KAgSc2Se4 [Imma] / DFT (r2SCAN) / theoretical density: 4.82 g/cc / E_hull (compound itself excluded from the hull): 70 meV per atom / cohesive energy of the solid: 4.25 eV/atom
CoPO4 [C2221] / r2SCAN+U / theoretical density: 2.96 g/cc / E_hull (compound itself excluded from the hull): 67 meV per atom
NaCo2O4H [P-3m1], treated as non-magnetic / DFT (r2SCAN) / theoretical density: 5.08 g/cc / cohesive energy of the solid: 4.44 eV/atom
Cs2AuAs [P3_121] / DFT (r2SCAN) / theoretical density: 5.58 g/cc / E_hull (compound itself excluded from the hull): 40 meV per atom / cohesive energy of the solid: 2.49 eV/atom
Lu4Ta2O11 [Cm] / DFT (r2SCAN) / theoretical density: 10.05 g/cc / E_hull (compound itself excluded from the hull): 31 meV per atom / cohesive energy of the solid: 7.39 eV/atom
CsK2Bi [Fm-3m] / DFT (PBE) / theoretical density: 3.93 g/cc / E_hull (compound itself excluded from the hull): 3 meV per atom / cohesive energy of the solid: 1.62 eV/atom
K3Mn2Sb2As2 [P4mm] / DFT (PBE) / theoretical density: 3.47 g/cc / E_hull (compound itself excluded from the hull): 115 meV per atom / cohesive energy of the solid: 2.70 eV/atom / N(E_F): 0.64 per eV per atom
LiGdPdGe [F-43m] / DFT (PBE) / theoretical density: 8.00 g/cc / E_hull (compound itself excluded from the hull): 58 meV per atom / cohesive energy of the solid: 3.88 eV/atom
ordered CrAs0.5P1.5 [Pm] / r2SCAN+rVV10 / theoretical density: 4.82 g/cc / E_hull (compound itself excluded from the hull): 32 meV per atom / cohesive energy of the solid: 3.92 eV/atom
AgAu4I5 [P-421m] / r2SCAN+rVV10 / theoretical density: 7.98 g/cc / E_hull (compound itself excluded from the hull): 14 meV per atom / cohesive energy of the solid: 2.64 eV/atom
LaTmO3 [Pnma] / DFT (PBE) / theoretical density: 7.88 g/cc / E_hull (compound itself excluded from the hull): 20 meV per atom
V2MoO8 [C2] / DFT (r2SCAN) / theoretical density: 3.11 g/cc / E_hull (compound itself excluded from the hull): 45 meV per atom / cohesive energy of the solid: 5.71 eV/atom
MnPt3Si [P4/nmm] / DFT (PBE) / theoretical density: 14.46 g/cc / E_hull (compound itself excluded from the hull): 16 meV per atom / cohesive energy of the solid: 5.62 eV/atom / N(E_F): 0.26 per eV per atom
PdPb [Pm-3m] / DFT (r2SCAN) / theoretical density: 12.66 g/cc / cohesive energy of the solid: 3.62 eV/atom / N(E_F): 0.43 per eV per atom
LaHf2N3 [P-3m1], treated as non-magnetic / DFT (r2SCAN) / theoretical density: 11.10 g/cc / cohesive energy of the solid: 7.02 eV/atom / N(E_F): 0.228 per eV per atom
Ni4MnO5 [I4/mmm] / r2SCAN+U / theoretical density: 6.45 g/cc / E_hull (compound itself excluded from the hull): 20 meV per atom